Simulation summary

| Formula | Case | Theory | Remark | Transition-state energy referenced to the vapor-phase reactant [eV] |
|---|---|---|---|---|
| step AlI* → Al* + I* on the Al/Rh-terminated RhAl(110) surface with an O precoverage of 8.9 nm⁻² | 1.01 nm² cell | optB88-vdW//rev-vdW-DF2 | the same calculation in rev-vdW-DF2 missed its lab check on clean surfaces' barriers; the surface itself rearranges; may include a further rebuilding of the surface; any barrier to entering the layer is left out | -3.25 |
| reaction AlH2(EtCp)* → AlH(EtCp)* + H* on Al/Ru-terminated RuAl(110) | - | optB88-vdW//rev-vdW-DF2 | the same calculation in rev-vdW-DF2 missed its lab check; the top lies below the separated reactants or products | -4.11 |
| reaction Ru(C2H5)Cp(CO)2* → Ru(cyclo[CCHCHCHCH])(C2H5)(CO)2* + H* on Ru(10-15) precovered with 4.1 C2H5 per nm² | 1.69 nm² cell | RPBE//rev-vdW-DF2 | the barrier may be far too high, as the path may not begin at the reactant's lowest pose; any barrier to entering the layer is left out | 2.59 |
| the reaction SiH3N(CH3)2* → SiH2N(CH3)2* + H* on Ni/Si-terminated NiSi(111) precovered with 1.9 (Cp) per nm² | 1.54 nm² cell | r2SCAN+rVV10//rev-vdW-DF2 | the same calculation in rev-vdW-DF2 missed its lab check on clean surfaces' barriers; the saddle has no imaginary mode on a rigid slab; any barrier to entering the layer is left out; the saddle is mainly another motion than the bond's breaking | -0.77 |